Formula	Space group	Case	Theory	Remark	dΔE_f/dε for (001) in-plane biaxial strain (positive in tension), q = -1, εF = 0 at the VBM [meV/%]	dE_f/dε for uniaxial stress ∥ [100] (ε > 0 in tension, q = -1, EF = E_VBM, min. over orientations) [meV/%]	Upper limit over orientations of the formation energy vs. tensile strain slope, uniaxial stress along [100], charge -1, Fermi energy at the valence band edge [meV/%]
quartz (SiO2)	P3_221	V_O-V_O complex, lowest-energy configuration for each charge state	DFT-HSE06	the supercell may bias an open shell's anisotropy; not checked against measurements	67	26	35